Formula & Symmetry & Functional & Crystal density [g/cm3] & Energy relative to competing phases [meV/atom] & Cohesive energy [eV per atom] & Electronic density of states at the Fermi level N(E_F) [per eV per atom] \\
\hline
monoclinic Pd7Au3 & C2/m, No. 12 & r²SCAN & 14.13 & 3 & 3.94 & 1.04 \\
tetragonal LiPd4Cd8 & I4/mmm, No. 139 & r²SCAN & 8.66 & 27 & 2.38 & 0.36 \\